Computed values

At the DFT-HSE06 level, MgCdZn2Se2S2 (space group C2) (-2.25% biaxial strain in the (001) plane) shows a computed band gap of 2.75 eV. According to DFT (LDA), monoclinic IrMnTe4 (space group P2/m) (remark: doubtful: it includes the strain energy of another functional's geometry) has an energy of formation of -0.13 eV/atom. At the DFT-HSE06 level, tetragonal MgGa2Ge2 (space group I4/mmm) shows an energy of formation of 0.15 eV/atom. According to PET-MAD-S 1.6 (machine-learned potential), trigonal InAl3N2As2 (space group P3m1) (pressure: 20 GPa) has a lowest optical phonon at the zone centre (negative if imaginary) of 36.26 cm⁻¹. According to DFT-r2SCAN, trigonal Rh2In3 (space group P-3m1) (pressure: 4 GPa) has a change in volume of -2.844 %. At the HISS+SOC level, trigonal InGa4AlSb6 (space group P3m1) shows a computed smallest direct gap of 0.551 eV. At the DFT (LDA) level, 2-MnP4 (+2% biaxial strain in (010), no Poisson relaxation) shows a computed smallest direct gap of 0.634 eV. In experiments on unstrained MnP4 (monoclinic 8-layer (8L), C2/c), the band gap is 0.28 eV (single crystal, thermal gap, twice the resistivity activation energy, resistivity vs temperature). According to DFT-r2SCAN, Ti2SiC (space group P4/mmm) (-1% uniaxial strain along [100]) has a lattice constant c of 4.771 Å, a density of 4.264 g/cm³, a mean distance to the nearest neighbour of 2.354 Å, a shortest distance from C to its first shell of neighbours of 2.354 Å, a longest distance from C to its first shell of neighbours of 2.385 Å and a mean transverse strain of 0.260 %.